Simulation summary

compound	symmetry	case	functional	remark	result
tetragonal SnPd12Sc3	#123	-	r²SCAN	-	minimum Sc–Pd interatomic distance 2.80 Å; shortest Pd–Pd distance 2.81 Å; minimum Pd–Sn interatomic distance 2.82 Å
orthorhombic Ru3W(010) slab	#59	terminated by a half-occupied layer of Ru over WRu	r²SCAN	-	outward displacement of the outermost Ru atoms relative to the slab centre -0.12 Å
Pr2USe5	Pnma	(110) surface, ending in Se over Se, Se, Se and 2 Pr	r2SCAN+rVV10	-	E_surf 0.8 J m-2
orthorhombic GaLaO3	#62	Mg_{La} center	HSE	-	(+/-) level relative to the valence band maximum 0.92 eV; (+/-) level's depth below the conduction band minimum 4.50 eV
rhombohedral Au3K3Sb2	#166	Ba_{K} center, Wyckoff site 6c, atomic coordinates 0, 0, 0.42	r2SCAN+rVV10 with HSE06 band edges	further charges may be stable	(+/0) level relative to the valence band maximum 1.38 eV; donor ionization energy (+/0) 0.01 eV
rhombohedral Sn3Te4(01-12) slab	#166	terminated by a half-occupied layer of Te over Sn, a half-occupied layer of Te and Sn	r2SCAN+rVV10	-	workfunction 5.1 eV
hexagonal ZnMgLa(10-10) slab	#189	terminated by La over Zn	r²SCAN	-	workfunction 2.8 eV
tetragonal ULi4O5	#87	V_{Li} center, growth conditions giving the lowest defect formation energy	r2SCAN with HSE06 band edges	further charges may be stable	formation energy with the Fermi level at midgap 0.85 eV
trigonal Cd2Na14O9	#147	N_{O} center, 6g site at (0.04, 0.69, 0.66), under growth conditions most favorable to the defect	r2SCAN with HSE06 band edges	-	formation energy with the Fermi level at midgap 3.08 eV
spinel Sc2CdSe4	-	Cd_{Se} center, growth conditions giving the lowest defect formation energy	r2SCAN+rVV10 with HSE06 band edges	-	formation energy at the VBM for charge state +2 -0.19 eV; formation energy at the VBM for charge state +1 1.11 eV; formation energy at the VBM for charge state 0 2.45 eV
CdAl4As4Se	R3m	interstitial H, in the growth that favours it most	r2SCAN with HSE06 band edges	-	formation energy with the Fermi level at midgap 1.82 eV
BaSrPtZn	R3m	(0001) surface, ending in Ba over PtZn and, on the other side, ending in Sr over PtZn	r2SCAN+rVV10	-	avg. surface energy γ_s 0.32 J m-2; cleavage energy E_cl 40.0 meV/Å^2; isotropic part of the mean tensile surface stress -0.1 N/m